Calculations on Yb2Si5N8 (Cc) with r2SCAN shifted to the HSE06 gap yield a long-wavelength refractive index of 2.14, an ion-clamped dielectric constant of 4.56, a n at 589 nm of 2.29, a long-wavelength birefringence of 0.042, an optical anisotropy Δn (589 nm) of 0.081 and a direct optical absorption onset E_onset at 1 μm⁻¹ of 2.29 eV.

With r2SCAN+rVV10 shifted to the HSE06 gap, we obtain for C19H16FeOS (P1) a long-wavelength refractive index of 1.85, an ion-clamped dielectric constant of 3.43, a n at 589 nm of 1.90, a long-wavelength birefringence of 0.277, an optical anisotropy Δn (589 nm) of 0.324 and a constringence of 24.

With r2SCAN shifted to the HSE06 gap, we obtain for Ba3SrOs2O9 (P-3m1) a long-wavelength refractive index of 2.37, an ion-clamped dielectric constant of 5.64, a n at 589 nm of 2.64, a long-wavelength birefringence of 0.004, an optical anisotropy Δn (589 nm) of 0.011 and a direct optical absorption onset E_onset at 1 μm⁻¹ of 2.75 eV.

Calculations on Cs3GeCl7 (P4/mbm) with r2SCAN+rVV10 shifted to the HSE06 gap yield a long-wavelength refractive index of 1.73, an ion-clamped dielectric constant of 2.98, a n at 589 nm of 1.76, a long-wavelength birefringence of 0.001, an optical anisotropy Δn (589 nm) of 0.002 and a constringence of 34.

With r2SCAN+rVV10 shifted to the HSE06 gap, we obtain for NaHIBr (Cm) a long-wavelength refractive index of 1.87, an ion-clamped dielectric constant of 3.50, a n at 589 nm of 1.93, a long-wavelength birefringence of 0.478, an optical anisotropy Δn (589 nm) of 0.551 and a constringence of 21.

Calculations on Pr2PtO4 (Cmce) with r2SCAN shifted to the HSE06 gap yield a long-wavelength refractive index of 2.37, an ion-clamped dielectric constant of 5.63, a n at 589 nm of 2.56, a long-wavelength birefringence of 0.365, an optical anisotropy Δn (589 nm) of 0.564 and a direct optical absorption onset E_onset at 1 μm⁻¹ of 2.79 eV.

With r2SCAN+rVV10 shifted to the HSE06 gap, we obtain for LaPrI6 (Amm2) a long-wavelength refractive index of 2.29, an ion-clamped dielectric constant of 5.25, a n at 589 nm of 2.42, a long-wavelength birefringence of 0.111, an optical anisotropy Δn (589 nm) of 0.139 and a constringence of 13.

With r2SCAN+rVV10 shifted to the HSE06 gap, we obtain for KBa2Br5 (Immm) a long-wavelength refractive index of 1.74, an ion-clamped dielectric constant of 3.04, a n at 589 nm of 1.78, a long-wavelength birefringence of 0.036, an optical anisotropy Δn (589 nm) of 0.040 and a constringence of 32.

With r2SCAN shifted to the HSE06 gap, we obtain for RbAgBe2F6 (C2/c) a long-wavelength refractive index of 1.45, an ion-clamped dielectric constant of 2.09, a n at 589 nm of 1.45, a long-wavelength birefringence of 0.013, an optical anisotropy Δn (589 nm) of 0.013 and a constringence of 93.

Calculations on C11H14AuCl4NOS (P-1) with r2SCAN+rVV10 shifted to the HSE06 gap yield a long-wavelength refractive index of 1.84, an ion-clamped dielectric constant of 3.40, a n at 589 nm of 1.91, a long-wavelength birefringence of 0.407, an optical anisotropy Δn (589 nm) of 0.478 and a constringence of 15.

Calculations on Ca6HfS8 (Fm-3m) with r2SCAN shifted to the HSE06 gap yield a long-wavelength refractive index of 2.18, an ion-clamped dielectric constant of 4.77, a n at 589 nm of 2.28, a constringence of 16, a direct optical absorption onset E_onset at 1 μm⁻¹ of 3.54 eV and a calculated absorption threshold measured from the band-gap energy of 0.25 eV.

Calculations on RbK2TlCl4 (P2/m) with r2SCAN+rVV10 shifted to the HSE06 gap yield a long-wavelength refractive index of 1.68, an ion-clamped dielectric constant of 2.83, a n at 589 nm of 1.71, a long-wavelength birefringence of 0.007, an optical anisotropy Δn (589 nm) of 0.008 and a constringence of 31.

Calculations on AgInF4 (C2/c) with r2SCAN shifted to the HSE06 gap yield a long-wavelength refractive index of 1.59, an ion-clamped dielectric constant of 2.51, a n at 589 nm of 1.60, a long-wavelength birefringence of 0.020, an optical anisotropy Δn (589 nm) of 0.018 and a constringence of 39.

Calculations on Na2La(CO3)(PO4) (P21/m) with r2SCAN shifted to the HSE06 gap yield a long-wavelength refractive index of 1.58, an ion-clamped dielectric constant of 2.49, a n at 589 nm of 1.59, a long-wavelength birefringence of 0.077, an optical anisotropy Δn (589 nm) of 0.081 and a constringence of 61.

Calculations on RbCu(CO3)2 (R-3) with r2SCAN shifted to the HSE06 gap yield a long-wavelength refractive index of 2.19, an ion-clamped dielectric constant of 4.79, a n at 589 nm of 4.27, a long-wavelength birefringence of 0.571, an optical anisotropy Δn (589 nm) of 2.050 and a direct optical absorption onset E_onset at 1 μm⁻¹ of 2.08 eV.

Calculations on SrHf(BO3)2 (R-3) with r2SCAN shifted to the HSE06 gap yield a long-wavelength refractive index of 1.74, an ion-clamped dielectric constant of 3.02, a n at 589 nm of 1.76, a long-wavelength birefringence of 0.070, an optical anisotropy Δn (589 nm) of 0.073 and a constringence of 61.

With r2SCAN+U shifted to the HSE06 gap, we obtain for Li4MnO4 (P-1) a long-wavelength refractive index of 1.97, an ion-clamped dielectric constant of 3.87, a n at 589 nm of 2.06, a long-wavelength birefringence of 0.102, an optical anisotropy Δn (589 nm) of 0.131 and a direct optical absorption onset E_onset at 1 μm⁻¹ of 2.73 eV.

Calculations on VN2F4 (P2/m) with r2SCAN+U+rVV10 shifted to the HSE06 gap yield a long-wavelength refractive index of 1.54, an ion-clamped dielectric constant of 2.38, a n at 589 nm of 1.56, a long-wavelength birefringence of 0.279, an optical anisotropy Δn (589 nm) of 0.298 and a constringence of 41.

Calculations on Ca3Y3N5 (P-1) with r2SCAN shifted to the HSE06 gap yield a long-wavelength refractive index of 2.71, an ion-clamped dielectric constant of 7.36, a n at 589 nm of 2.90, a long-wavelength birefringence of 0.088, an optical anisotropy Δn (589 nm) of 0.498 and a direct optical absorption onset E_onset at 1 μm⁻¹ of 0.79 eV.

Calculations on Y4MnOSe6 (P63mc) with r2SCAN shifted to the HSE06 gap yield a long-wavelength refractive index of 2.70, an ion-clamped dielectric constant of 7.29, a n at 589 nm of 2.90, a long-wavelength birefringence of 0.055, an optical anisotropy Δn (589 nm) of 0.073 and a constringence of 9.9.

With r2SCAN shifted to the HSE06 gap, we obtain for CsRb(NO3)2 (C2/c) a long-wavelength refractive index of 1.50, an ion-clamped dielectric constant of 2.26, a n at 589 nm of 1.52, a long-wavelength birefringence of 0.209, an optical anisotropy Δn (589 nm) of 0.224 and a constringence of 46.

With r2SCAN+rVV10 shifted to the HSE06 gap, we obtain for C11H12BrClN2O2 (P-1) a long-wavelength refractive index of 1.77, an ion-clamped dielectric constant of 3.15, a n at 589 nm of 1.83, a long-wavelength birefringence of 0.366, an optical anisotropy Δn (589 nm) of 0.429 and a constringence of 19.

With r2SCAN+U+rVV10 shifted to the HSE06 gap, we obtain for CaMnSnBr6 (P-31c) a long-wavelength refractive index of 2.07, an ion-clamped dielectric constant of 4.29, a n at 589 nm of 2.17, a long-wavelength birefringence of 0.016, an optical anisotropy Δn (589 nm) of 0.016 and a constringence of 14.

With r2SCAN+rVV10 shifted to the HSE06 gap, we obtain for UP2S7 (Fddd) a long-wavelength refractive index of 2.22, an ion-clamped dielectric constant of 4.95, a n at 589 nm of 2.33, a long-wavelength birefringence of 0.105, an optical anisotropy Δn (589 nm) of 0.106 and a direct optical absorption onset E_onset at 1 μm⁻¹ of 2.55 eV.

Calculations on K3HoSi2O7 (P63/mcm) with r2SCAN shifted to the HSE06 gap yield a long-wavelength refractive index of 1.61, an ion-clamped dielectric constant of 2.59, a n at 589 nm of 1.62, a long-wavelength birefringence of 0.000, an optical anisotropy Δn (589 nm) of 0.001 and a constringence of 62.

With r2SCAN+rVV10 shifted to the HSE06 gap, we obtain for C4H8N6O2 (P21/c) a long-wavelength refractive index of 1.74, an ion-clamped dielectric constant of 3.02, a n at 589 nm of 1.77, a long-wavelength birefringence of 0.344, an optical anisotropy Δn (589 nm) of 0.369 and a constringence of 33.

Calculations on AgSiBO4 (I-4) with r2SCAN shifted to the HSE06 gap yield a long-wavelength refractive index of 1.69, an ion-clamped dielectric constant of 2.87, a n at 589 nm of 1.71, a long-wavelength birefringence of 0.008, an optical anisotropy Δn (589 nm) of 0.008 and a constringence of 69.

With r2SCAN+rVV10 shifted to the HSE06 gap, we obtain for C14H28Cu2O20 (P-1) a long-wavelength refractive index of 1.69, an ion-clamped dielectric constant of 2.85, a n at 589 nm of 1.72, a long-wavelength birefringence of 0.208, an optical anisotropy Δn (589 nm) of 0.236 and a constringence of 27.

With r2SCAN shifted to the HSE06 gap, we obtain for LiScPtSi (F-43m) a long-wavelength refractive index of 3.84, an ion-clamped dielectric constant of 14.8, a n at 589 nm of 5.46, a direct optical absorption onset E_onset at 1 μm⁻¹ of 2.02 eV, a calculated absorption threshold measured from the band-gap energy of 0.46 eV and a direct optical absorption onset E_onset at 10 μm⁻¹ of 2.04 eV.

Calculations on LaAuO2 (Immm) with r2SCAN shifted to the HSE06 gap yield a long-wavelength refractive index of 2.31, an ion-clamped dielectric constant of 5.34, a n at 589 nm of 2.47, a long-wavelength birefringence of 0.245, an optical anisotropy Δn (589 nm) of 0.392 and a direct optical absorption onset E_onset at 1 μm⁻¹ of 2.84 eV.

With r2SCAN+U shifted to the HSE06 gap, we obtain for Bi2V3(PO4)6 (P1) a long-wavelength refractive index of 1.98, an ion-clamped dielectric constant of 3.93, a n at 589 nm of 2.05, a long-wavelength birefringence of 0.078, an optical anisotropy Δn (589 nm) of 0.207 and a direct optical absorption onset E_onset at 1 μm⁻¹ of 1.98 eV.

Calculations on RbYTe2 (P63/mmc) with r2SCAN+rVV10 shifted to the HSE06 gap yield a long-wavelength refractive index of 2.44, an ion-clamped dielectric constant of 5.96, a n at 589 nm of 2.71, a long-wavelength birefringence of 0.123, an optical anisotropy Δn (589 nm) of 0.212 and a direct optical absorption onset E_onset at 1 μm⁻¹ of 2.94 eV.